DFT results

crystal  space group  theory  result
C16H16FNO3  P21  r²SCAN+rVV10  principal EFG component Vzz at the N site -9.04 ×10²¹ V/m²; N quadrupolar asymmetry parameter ηQ 0.17; abs(CQ) for N 4.47 MHz; highest N NQR frequency 3.54 MHz; principal EFG component Vzz at the F site 27.2 ×10²¹ V/m²; F quadrupolar asymmetry parameter ηQ 0.17
Cu2SiSe2S  Cmc21  r²SCAN  principal EFG component Vzz at the Se site 25.5 ×10²¹ V/m²; Se quadrupolar asymmetry parameter ηQ 0.06; principal EFG component Vzz at the S site -11.2 ×10²¹ V/m²; S quadrupolar asymmetry parameter ηQ 0.80; abs(CQ) for S 18.8 MHz; highest S NQR frequency 10.4 MHz
YPt9In2  P4/mmm  r²SCAN  principal EFG component Vzz at the Y site -0.03 ×10²¹ V/m²; principal EFG component Vzz at the In site -0.27 ×10²¹ V/m²; In quadrupolar asymmetry parameter ηQ 0.00; abs(CQ) for In 4.98 MHz; highest In NQR frequency 0.830 MHz
In2AlF9  P321  r²SCAN  principal EFG component Vzz at the In site -1.45 ×10²¹ V/m²; In quadrupolar asymmetry parameter ηQ 0.00; abs(CQ) for In 27.1 MHz; highest In NQR frequency 4.52 MHz; principal EFG component Vzz at the Al site 0.13 ×10²¹ V/m²; Al quadrupolar asymmetry parameter ηQ 0.00
Sn3SbSe2  Pnma  r²SCAN+rVV10  principal EFG component Vzz at the Sb site 12.2 ×10²¹ V/m²; Sb quadrupolar asymmetry parameter ηQ 0.28; abs(CQ) for Sb 160 MHz; highest Sb NQR frequency 47.4 MHz
NaTl2VCl6  C2/m  r²SCAN+U+rVV10  principal EFG component Vzz at the V site 7.15 ×10²¹ V/m²; V quadrupolar asymmetry parameter ηQ 0.71; abs(CQ) for V 8.99 MHz; highest V NQR frequency 1.82 MHz
La2CoP  Amm2  r²SCAN  principal EFG component Vzz at the Co site 2.41 ×10²¹ V/m²; Co quadrupolar asymmetry parameter ηQ 0.18; abs(CQ) for Co 24.5 MHz; highest Co NQR frequency 5.23 MHz; principal EFG component Vzz at the P site -2.37 ×10²¹ V/m²; P quadrupolar asymmetry parameter ηQ 0.07
BaB4O7 (barium tetraborate)  Pmn21  r²SCAN  principal EFG component Vzz at the Ba site -6.21 ×10²¹ V/m²; Ba quadrupolar asymmetry parameter ηQ 0.47; abs(CQ) for Ba 35.4 MHz; highest Ba NQR frequency 18.4 MHz
FeCoSn4  I422  r²SCAN  principal EFG component Vzz at the Sn site -11.6 ×10²¹ V/m²; Sn quadrupolar asymmetry parameter ηQ 0.28
KVO3 (potassium metavanadate)  Pbcm  r²SCAN  principal EFG component Vzz at the K site -2.01 ×10²¹ V/m²; K quadrupolar asymmetry parameter ηQ 0.92; abs(CQ) for K 2.94 MHz; highest K NQR frequency 1.67 MHz; principal EFG component Vzz at the V site 4.17 ×10²¹ V/m²; V quadrupolar asymmetry parameter ηQ 0.92
Mn4Pd4Pt5  I4/m  r²SCAN  principal EFG component Vzz at the Mn site -1.66 ×10²¹ V/m²; Mn quadrupolar asymmetry parameter ηQ 0.13; abs(CQ) for Mn 13.2 MHz; highest Mn NQR frequency 3.96 MHz; principal EFG component Vzz at the Pd site 2.47 ×10²¹ V/m²; Pd quadrupolar asymmetry parameter ηQ 0.86
epsilon carbide (Fe3C)  -  r²SCAN  principal EFG component Vzz at the Fe site -3.53 ×10²¹ V/m²; Fe quadrupolar asymmetry parameter ηQ 0.95; principal EFG component Vzz at the C site 0.19 ×10²¹ V/m²; C quadrupolar asymmetry parameter ηQ 0.00
BaAu3  R-3m  r²SCAN  principal EFG component Vzz at the Ba site -7.69 ×10²¹ V/m²; Ba quadrupolar asymmetry parameter ηQ 0.00; abs(CQ) for Ba 43.9 MHz; highest Ba NQR frequency 21.9 MHz
C12H12Cl4Cu2N6  C2/c  r²SCAN+rVV10  principal EFG component Vzz at the Cu site -10.0 ×10²¹ V/m²; Cu quadrupolar asymmetry parameter ηQ 0.38; abs(CQ) for Cu 53.3 MHz; highest Cu NQR frequency 27.3 MHz
Ca8P5Se  I-4  r²SCAN  principal EFG component Vzz at the Se site 4.02 ×10²¹ V/m²; Se quadrupolar asymmetry parameter ηQ 0.00
C26H24Cl6Ga2P2  P-1  r²SCAN+rVV10  principal EFG component Vzz at the Ga site -1.04 ×10²¹ V/m²; Ga quadrupolar asymmetry parameter ηQ 0.70; abs(CQ) for Ga 4.31 MHz; highest Ga NQR frequency 2.33 MHz; principal EFG component Vzz at the P site -4.78 ×10²¹ V/m²; P quadrupolar asymmetry parameter ηQ 0.31